DFT results

crystal	space group	case	functional	remark	mean outward shift of the defect site's first shell of neighbours [Å]	largest shift of a host atom [Å]
TiNb<sub>2</sub>Hf<sub>4</sub>C<sub>7</sub>	Imm2, No. 44	neutral hafnium-site vacancy (VHf) (site 1 of 4), 28 atoms per supercell	DFT-r2SCAN	-	0.081	0.111
Ga<sub>3</sub>Y<sub>10</sub>As<sub>3</sub>	P-62m, No. 189	neutral yttrium-site vacancy (VY) (3-fold site), 32 atoms per supercell	DFT-r2SCAN	-	0.170	0.194
Au3Cu7Ga4	P-1	neutral Au-on-Ga antisite (next to 4 Au and 6 Cu), 28-atom cell	DFT-r2SCAN	-	0.099	0.850
IrFr<sub>4</sub>O<sub>4</sub>	C2/m, No. 12	neutral oxygen-site vacancy (VO), 36 atoms per supercell	DFT-r2SCAN	not the ground state	0.234	0.520
IrLaAs<sub>2</sub>	R-3m, No. 166	neutral arsenic antisite on the iridium site (AsIr), 32 atoms per supercell	DFT-r2SCAN	-	0.150	0.161
MnRhNiGa	F-43m	neutral Rh vacancy, 32-atom cell	DFT-r2SCAN	-	-0.126	0.178
Ni<sub>7</sub>Pd<sub>3</sub>	C2/m, No. 12	neutral nickel-site vacancy (VNi) (site 4 of 4), 30 atoms per supercell	DFT-PBEsol	-	-0.020	0.111
SnInAu	P6<sub>3</sub>mc, No. 186	neutral indium-site vacancy (VIn), 24 atoms per supercell	DFT-r2SCAN	-	-0.076	0.319
ZnSnSe<sub>2</sub>	Pmmn, No. 59	neutral zinc-site vacancy (VZn), 32 atoms per supercell	DFT-r2SCAN	-	0.101	0.362
Ti2CoNi2Si10	R-3m	neutral Si vacancy (next to 3 Ni, 6 Si and 1 Ti), 45-atom cell	DFT-r2SCAN	-	-0.035	0.166
ZnPdLa<sub>2</sub>	P2<sub>1</sub>/m, No. 11	neutral lanthanum-site vacancy (VLa) (next to 3 Pd and 4 Zn), 32 atoms per supercell	DFT-r2SCAN	-	0.128	0.425
ordered TaW<sub>0.25</sub>Mo<sub>0.75</sub>	Pmmm, No. 47	neutral tantalum-site vacancy (VTa) (next to 4 Mo and 4 W), 32 atoms per supercell	DFT-r2SCAN	-	-0.071	0.079
CdHg4Se3Te2	Cm	neutral Te-on-Se antisite (site 2 of 3), 30-atom cell	DFT-r2SCAN	-	0.121	0.133
MnNi5P	P4/mmm	neutral P-on-Mn antisite, 28-atom cell	DFT-r2SCAN	-	-0.050	0.089
BaZnCl4	Pbcn	neutral Ba vacancy, 24-atom cell	DFT-r2SCAN	-	0.025	0.269
NbTa<sub>6</sub>	R-3, No. 148	neutral niobium-site vacancy (VNb), 35 atoms per supercell	DFT-r2SCAN	-	-0.136	0.143